First-principles data

formula, system, theory, remark, initial-state Si 2p binding-energy shift caused by the defect (one atom 0.0 Å from the defect's centre) [eV], "initial-state Si 2p binding-energy shift caused by the defect (one atom 2.3 Å from the defect's centre, the lower in value of 2 sorts there) [eV]", "initial-state Si 2p binding-energy shift caused by the defect (mean over 2 atoms 2.3 Å from the defect's centre, the higher in value of 2 sorts there) [eV]", initial-state O 1s binding-energy shift caused by the defect (one atom 3.1 Å from the defect's centre) [eV], initial-state O 1s binding-energy shift caused by the defect (one atom 3.4 Å from the defect's centre) [eV], initial-state Si 2p binding-energy shift caused by the defect (one atom 3.4 Å from the defect's centre) [eV]
N-incorporated SiO2 on Si(110), "Si dangling bond (backed by three Si, a centre of the Pb family) (charge +1; 1.1 Å into the Si from the interface; nearest its centre are Si at 0.0 Å, Si at 2.3 Å and Si at 2.3 Å) in a stack", PBEsol on HSE06 geometries, atoms' shifts narrowly missed their lab check; one small model of the interface, 1.18, 0.50, 0.57, 0.44, 0.44, 0.46